Within r2SCAN meta-GGA, vacancy-assisted manganese migration in niobium diboride (P6/mmm) (Nb-site substitutional–vacancy pair, vacancy also on the Nb site) (remark: not checked against measurements; the ideal crystal is unstable in this method; an upper bound; activation energies built on it missed their lab check) is found to have an Em in the (001) plane of 5.40 eV, an upper bound on the 3D migration barrier of 7.92 eV and a peak energy of the highest impurity–vacancy exchange step, measured from the most strongly bound impurity–vacancy pair of 2.03 eV.